Calculated properties

Crystal	Case	Method	Remark	Result
monoclinic HfO2	F–H complex (F_O–H_i), energetically preferred configuration in each charge state	r2SCAN meta-GGA	not checked against measurements	lowest principal value of the elastic dipole tensor for q = -2, EF = E_VBM (positive = expansive) 1.6 eV; intermediate principal value of the elastic dipole tensor (positive = expansive) for charge state -2, Fermi level at the VBM 6.4 eV; highest principal component of the elastic dipole tensor, P_max (charge state -2, Fermi level at the valence band maximum, positive for expansion of the host) 16.1 eV
reaction Si(CH3)(N(C(CH3)(NCH3))(CH3))* → Me-amd* + SiCH3* on Cu(111)	Me-amd: N,N'-dimethylacetamidinate	r2SCAN+rVV10//rev-vdW-DF2	the same calculation in rev-vdW-DF2 missed its lab check	activation energy from the adsorbed reactant 0.40 eV
aqueous deprotonation reaction [CeF2(H2O)6]⁺ → [CeF2(OH)(H2O)2] + H⁺ + 3 H2O	-	r2SCAN-D4/SMD//B3LYP-D4 with no outer waters and a literature proton hydration energy	the same calculation in ωB97M-V/SMD missed its lab check; the method's mean absolute error on like measurements is 4.0 log units; Ce's f orbital was held fixed, which can move it by several kJ/mol	pK_a at 25 °C 11.8
hydrolytic Si–Cl scission in Si(OH)3-Cl by H3O⁺ under acidic aqueous conditions	plus 3 explicit H2O, etchant conc. 1 M, proceeding associatively	LC-ωPBE-D3(BJ)/SMD//B3LYP-D4	this method missed its lab check; probably too high, as the hydronium must stay beside the bond	G_rel of the reactant complex (RC) at 25 °C, with the infinitely separated reactants set to zero 33.1 kJ/mol; Gibbs free energy change at 25 °C from the separated reactants to transition state 1 (Si-O bond-forming step) 71.1 kJ/mol; ΔGIM relative to the sum of the isolated reactants (adduct intermediate, T = 25 °C) 63.3 kJ/mol; free-energy change from the separated reactants to the second transition state (Si–Cl bond scission accompanied by hydrogen transfer) at 25 °C 60.6 kJ/mol; relative Gibbs energy of the post-reaction complex (25 °C, separated reactants as zero) 34.3 kJ/mol
an isolated pair of neutral S and K atoms	lowest electronic state found, spin-unrestricted	scalar-relativistic MP2	unlike r2SCAN's	number of spin-up minus spin-down electrons with the atoms 0.8 Å apart 1
dissociation of adsorbed Rh(C2H4) into adsorbed Rh and adsorbed C2H4 on the mixed Al/Rh-terminated RhAl(110) surface	-	harmonic transition-state theory on rev-vdW-DF2	this method missed its lab check on barriers	log10(k1/s⁻¹), forward step, T = 200 °C 5.7; log10(k1/s⁻¹), forward step, T = 300 °C 6.8; log10(k1/s⁻¹), forward step, T = 400 °C 7.6; log10 of the reverse rate constant in s⁻¹ at 300 °C, per site at unit coverages 9.7
amorphous In-Ga-Zn-O (In:Ga:Zn = 3:1:1)	O atom (bonded to 3 In and 1 Zn at 2.07 to 2.20 Å), no defects, quench #2	LAK on r2SCAN geometries	such values missed their lab check; a learned potential made the glass	¹⁷O quadrupole coupling C_Q (eQV_zz/h) 2.27 MHz
La-substituted wurtzite AlN (16.7% of all cation sites) with substitution limited to every second c-plane cation layer	single-domain configuration, supercell of Al40La8N48, σij = 0 for all components	DFT-LDA	not checked against measurements	elastic stiffness constant C11 274 GPa; elastic stiffness constant C12 121 GPa; elastic stiffness constant C13 104 GPa; elastic stiffness constant C33 309 GPa; elastic stiffness constant C44 60 GPa